DFT results

According to r2SCAN+rVV10, PbZn11P4I12 (Pm) has a density of 5.00 g/cm³, an energy above competing phases of 39 meV/atom and a cohesive energy of 2.40 eV/atom.
At the DFT-r2SCAN level, Heusler LiPd2Ga (Fm-3m) shows a density of 8.90 g/cm³, an energy above competing phases of -56 meV/atom, a cohesive energy of 3.85 eV/atom and a states at Fermi level of 0.44 per eV per atom.
At the DFT-r2SCAN level, ruthenium rhodium arsenide (RuRhAs2) (Pmn21, No. 31) shows a density of 9.53 g/cm³, an energy above competing phases of -1 meV/atom, a cohesive energy of 4.82 eV/atom and a states at Fermi level of 0.23 per eV per atom.
At the r2SCAN+rVV10 level, neodymium gold antimonide (NdAuSb2) (P4/nmm, No. 129) shows a density of 9.66 g/cm³, an energy above competing phases of 37 meV/atom and a states at Fermi level of 0.26 per eV per atom.
At the r2SCAN+rVV10 level, Ge1 H2 I2 (Fmm2, No. 42) shows a density of 4.13 g/cm³, an energy above competing phases of 62 meV/atom and a cohesive energy of 2.45 eV/atom.
According to DFT-r2SCAN, zirconium bismuth antimonide (Zr5Bi3Sb) (P63/mcm, No. 193) has a density of 9.49 g/cm³, an energy above competing phases of 59 meV/atom, a cohesive energy of 4.71 eV/atom and a states at Fermi level of 0.73 per eV per atom.
According to DFT-r2SCAN, YbPdPb (P-62m) has a density of 11.86 g/cm³, an energy above competing phases of -56 meV/atom and a cohesive energy of 3.72 eV/atom.
At the r2SCAN+rVV10 level, Ag3 B1 H4 K2 (P3m1, No. 156) shows a density of 3.78 g/cm³, a cohesive energy of 2.92 eV/atom and a states at Fermi level of 0.161 per eV per atom.
According to r2SCAN+rVV10, La2ZnO4 (I4/mmm) has a density of 7.06 g/cm³ and a cohesive energy of 6.17 eV/atom.
At the DFT-r2SCAN level, lithium magnesium gold germanide (LiMg4Au5Ge5) (P63mc, No. 186) shows a density of 8.29 g/cm³, an energy above competing phases of 67 meV/atom, a cohesive energy of 3.33 eV/atom and a states at Fermi level of 0.40 per eV per atom.
At the DFT-r2SCAN level, ScNi2GaAl4 intermetallic (I4/mmm, No. 139) shows a density of 4.87 g/cm³, an energy above competing phases of 40 meV/atom, a cohesive energy of 4.41 eV/atom and a states at Fermi level of 0.34 per eV per atom.
At the r2SCAN+rVV10 level, ordered Cs0.75Rb0.25O (Pmm2, No. 25) shows a density of 4.64 g/cm³, an energy above competing phases of 7 meV/atom and a cohesive energy of 3.03 eV/atom.
At the DFT-r2SCAN level, LaY2Ga (P4/mmm) shows a density of 5.70 g/cm³ and a states at Fermi level of 0.76 per eV per atom.
At the r2SCAN+rVV10 level, AgNbCl6 (P312) shows a density of 3.58 g/cm³, an energy above competing phases of 2 meV/atom and a cohesive energy of 3.58 eV/atom.
According to DFT-r2SCAN, Ge1 Hf1 Te1 (P4/nmm, No. 129) has a density of 8.83 g/cm³, an energy above competing phases of -24 meV/atom, a cohesive energy of 4.93 eV/atom and a states at Fermi level of 0.20 per eV per atom. Experiment gives Ge1 Hf1 Te1 (P4/nmm) a density of 9.88 g/cm³ (tetragonal, X-ray density).
According to r2SCAN+D4, HgGaCl4 (P-1) has a density of 4.18 g/cm³ and an energy above competing phases of -28 meV/atom.